Calculated properties

[r²SCAN+U] Li3Ni2CoO6 [C2/m]: b-axis hole mass mh,b = 2.9 m₀, effective hole mass along the crystallographic c axis = 6.6 m₀
[DFT (r2SCAN)] Mg5Ag4In4 [I4/m]: hyperbolic bandwidth = 0.00 eV, average interband ε₂ between 800 and 2500 nm = 64